Calculated properties

r²SCAN run on additional Br atom in a-TaN, mean of per-cell values, equilibrium occupation probability of 0.5 for the minimum-energy site, ideal gaseous Br₂ (remark: not checked against measurements; a site's energy may be too low, if the glass itself settled; a most stable site has a host atom moved to another place, and a lower one may have been missed; a cell of the glass isn't fully settled; a learned potential made the glass) finished: log10 of the gas pressure in bar at 25 °C = 17.0, log10 of the gas pressure in bar at 100 °C = 15.5, log10 of the gas pressure in bar at 400 °C = 12.7
RPBE on rescaled r2SCAN geometries run on additional Cl atom in a-W₄N, mean of per-cell values, equilibrium occupation probability of 0.5 for the minimum-energy site, ideal gaseous Cl₂ (remark: not checked against measurements; a most stable site has a host atom moved to another place, and a lower one may have been missed; a learned potential made the glass) finished: log10 of the gas pressure in bar at 25 °C = 52.6, log10 of the gas pressure in bar at 100 °C = 44.0, log10 of the gas pressure in bar at 400 °C = 28.6
r²SCAN run on additional O atom in a-W₆₄B₂₀N₁₆, mean over configurations, site fraction ½ on the most stable site, ideal triplet O₂ gas reservoir (remark: not checked against measurements; a most stable site has a host atom moved to another place, and a lower one may have been missed; a learned potential made the glass) finished: log10 of the gas pressure in bar at 25 °C = -80.9, log10 of the gas pressure in bar at 100 °C = -62.7, log10 of the gas pressure in bar at 400 °C = -30.5
RPBE on rescaled r2SCAN geometries run on additional H atom in a-Ti₄₇N₃₃O₂₀, mean of per-cell values, equilibrium occupation probability of 0.5 for the minimum-energy site, ideal gaseous H₂ (remark: not checked against measurements; a learned potential made the glass) finished: log10 of the gas pressure in bar at 25 °C = -2.8, log10 of the gas pressure in bar at 100 °C = -0.9, log10 of the gas pressure in bar at 400 °C = 2.6
RPBE on rescaled r2SCAN geometries run on additional He atom in a-Ti₄₂Si₈N₅₀, mean over cells, most stable site half filled in equilibrium with ideal He gas (remark: not checked against measurements; a cell of the glass isn't fully settled; a most stable site has a host atom moved to another place, and a lower one may have been missed; a learned potential made the glass) finished: log10 of the gas pressure in bar at 25 °C = 15.6, log10 of the gas pressure in bar at 100 °C = 13.6, log10 of the gas pressure in bar at 400 °C = 9.9
RPBE on rescaled r2SCAN geometries run on additional O atom in a-Mo₃₆Si₁₈N₄₆, mean over configurations, site fraction ½ on the most stable site, ideal triplet O₂ gas reservoir (remark: not checked against measurements; a most stable site has a host atom moved to another place, and a lower one may have been missed; a learned potential made the glass) finished: log10 of the gas pressure in bar at 25 °C = -85.6, log10 of the gas pressure in bar at 100 °C = -66.4, log10 of the gas pressure in bar at 400 °C = -32.6